According to vdW-DF2, tetragonal La3CuN3 in P4/mmm has a density of states within about 0.2 eV of the Fermi level of 0.299 states/eV per atom, a shear modulus (Hill average) of 52.64 GPa, a Young's modulus (Hill average) of 134.5 GPa, an elastic constant C11 of 173.5 GPa, an elastic constant C12 of 58.27 GPa and an elastic constant C13 of 58.78 GPa. At the DFT-LDA level, rhombohedral CoPdGe2Si2 in R-3m shows a density of states within about 0.2 eV of the Fermi level of 0.266 states/eV per atom. According to r2SCAN meta-GGA, tetragonal SrLuFe2O5 in P4/mmm has a density of states within about 0.2 eV of the Fermi level of 0.226 states/eV per atom, a spin polarisation near the Fermi level of -59.50 % and a largest spin moment on one atom of 3.635 μB. According to DFT (PBEsol), monoclinic Ca2RuIrO6 in C2/m has a density of states within about 0.2 eV of the Fermi level of 0.622 states/eV per atom, a spin polarisation near the Fermi level of -4.00 % and a largest spin moment on one atom of 0.205 μB. At the DFT (PBEsol) level, trigonal AgCu2LaBi2 in P-3m1 shows a density of states within about 0.2 eV of the Fermi level of 0.132 states/eV per atom. According to DFT (PBEsol), tetragonal IrPdGe in P4/nmm (+1% biaxial strain in the (100) plane) has a density of states within about 0.2 eV of the Fermi level of 0.692 states/eV per atom, an energy relative to the unstrained cell of 2.200 meV/atom and a mean in-plane stress, positive in tension of 2.307 GPa. At the DFT (PBEsol) level, NbS in P-6m2 (+0.75% biaxial strain in the (0001) plane) shows a density of states within about 0.2 eV of the Fermi level of 0.605 states/eV per atom, a mean Fermi velocity of 5.735 10⁵ m/s, an energy relative to the unstrained cell of 1.754 meV/atom and a mean in-plane stress, positive in tension of 2.377 GPa. At the MS2 level, tetragonal BaPdGa6 in P4/mmm (+2% biaxial strain in the (001) plane, other dimensions held) (remark: doubtful) shows a density of states within about 0.2 eV of the Fermi level of 0.375 states/eV per atom. According to DFT (PBEsol), Lu3IrO in R-3c has a density of states within about 0.2 eV of the Fermi level of 0.851 states/eV per atom. At the DFT (PBEsol) level, anti-NiAs-type rhodium monoboride shows a density of states within about 0.2 eV of the Fermi level of 0.131 states/eV per atom. At the r2SCAN meta-GGA level, hexagonal Sc3RuCoGa4 in P-6 (-0.8% biaxial strain in the (0001) plane) shows a density of states within about 0.2 eV of the Fermi level of 0.549 states/eV per atom, an energy relative to the unstrained cell of 1.313 meV/atom and a mean in-plane stress, positive in tension of -1.490 GPa. According to r2SCAN meta-GGA, tetragonal Tl4Se5Te in I4/m (at 2 GPa) has a density of states within about 0.2 eV of the Fermi level of 0.505 states/eV per atom. At the MS-PBEl level, tetragonal HfNiGe in P4/nmm (on the lattice of TaNiGe) shows a density of states within about 0.2 eV of the Fermi level of 0.513 states/eV per atom. At the r2SCAN meta-GGA level, orthorhombic TiNb5Ga2C2 in Amm2 (on the lattice of Zr5TiGa2C2) shows a density of states within about 0.2 eV of the Fermi level of 0.509 states/eV per atom, a shear modulus (Hill average) of 61.13 GPa, a Young's modulus (Hill average) of 138.5 GPa, a Poisson's ratio (Hill average) of 0.133, a longitudinal speed of sound in a polycrystal of 4.710 km/s and a transverse speed of sound in a polycrystal of 3.066 km/s. According to DFT (PBEsol), monoclinic AuNiO2 in C2/c (on the lattice of AgNiO2) has a density of states within about 0.2 eV of the Fermi level of 0.434 states/eV per atom, a spin polarisation near the Fermi level of 0.87 % and a largest spin moment on one atom of 0.574 μB. According to mBEEF, orthorhombic La4Au3Pb in Pmm2 has a density of states within about 0.2 eV of the Fermi level of 0.889 states/eV per atom. According to DFT-LDA, monoclinic AlAsS2 in P2/c (at 1.5 GPa) has a density of states within about 0.2 eV of the Fermi level of 0.163 states/eV per atom. At the DFT (PBEsol) level, trigonal V2IrNi2Si4 in P3m1 (+2% uniaxial strain along [0001]) shows a density of states within about 0.2 eV of the Fermi level of 0.575 states/eV per atom, a spin polarisation near the Fermi level of 35.47 %, a largest spin moment on one atom of 0.590 μB, an energy relative to the unstrained cell of 3.380 meV/atom and a uniaxial stress, positive in tension of 3.807 GPa. According to rev-vdW-DF2, 2H-tantalum diselenide (+2.4% uniaxial strain along [1-100]) has a density of states within about 0.2 eV of the Fermi level of 0.826 states/eV per atom. According to v2-sregTM, cubic VCo in Pm-3m has a density of states within about 0.2 eV of the Fermi level of 0.671 states/eV per atom, a mean Fermi velocity of 3.021 10⁵ m/s, a spin polarisation near the Fermi level of 65.22 % and a largest spin moment on one atom of 1.329 μB. According to MS-B86bl, trigonal Nb3S2Te4 in P3m1 (at 4.5 GPa) has a density of states within about 0.2 eV of the Fermi level of 0.988 states/eV per atom. According to DFT (PBEsol), TiCoNiZn in F-43m has a density of states within about 0.2 eV of the Fermi level of 0.872 states/eV per atom and a mean Fermi velocity of 2.752 10⁵ m/s. At the BLYP level, cubic Sr2VGeO6 in Fm-3m shows a density of states within about 0.2 eV of the Fermi level of 0.440 states/eV per atom, a spin polarisation near the Fermi level of 100 % and a largest spin moment on one atom of 0.981 μB. According to TM, trigonal Nb3Co2NiSi3 in P3m1 (+2% uniaxial strain along [0001]) has a density of states within about 0.2 eV of the Fermi level of 0.395 states/eV per atom, an energy relative to the unstrained cell of 2.889 meV/atom and a uniaxial stress, positive in tension of 3.555 GPa. According to DFT (PBEsol), monoclinic Mg2Co2Ga3 in C2/m (-1% biaxial strain in the (001) plane) has a density of states within about 0.2 eV of the Fermi level of 0.570 states/eV per atom, an energy relative to the unstrained cell of 1.288 meV/atom and a mean in-plane stress, positive in tension of -1.328 GPa. At the LAK level, trigonal Ag2AuSn in P3m1 shows a density of states within about 0.2 eV of the Fermi level of 0.305 states/eV per atom. According to HSE06 hybrid DFT, Ni3Co4Pt3 in P3m1 has a density of states within about 0.2 eV of the Fermi level of 0.361 states/eV per atom, a spin polarisation near the Fermi level of -31.57 % and a largest spin moment on one atom of 2.244 μB. At the r2SCAN meta-GGA level, tetragonal PtCoGeSi in P4mm (on the lattice of PtTiGeSi) (remark: doubtful) shows a density of states within about 0.2 eV of the Fermi level of 0.497 states/eV per atom and a spin polarisation near the Fermi level of -52.76 %. According to r2SCAN+rVV10, Nb4Ru5Ag in C2/m has a density of states within about 0.2 eV of the Fermi level of 0.552 states/eV per atom. According to r2SCAN meta-GGA, orthorhombic Ca2PtAu in Amm2 (+2.4% uniaxial strain along [100], other dimensions held) has a density of states within about 0.2 eV of the Fermi level of 0.338 states/eV per atom, a mean Fermi velocity of 7.066 10⁵ m/s, an energy relative to the unstrained cell of 3.887 meV/atom and a uniaxial stress, positive in tension of 2.171 GPa. According to r2SCAN meta-GGA, orthorhombic Si4CN3 in Cmmm has a density of states within about 0.2 eV of the Fermi level of 0.231 states/eV per atom. According to HSE06 hybrid DFT, tetragonal ThCuPO in P4/nmm (+1% biaxial strain in the (110) plane) has a density of states within about 0.2 eV of the Fermi level of 0.021 states/eV per atom.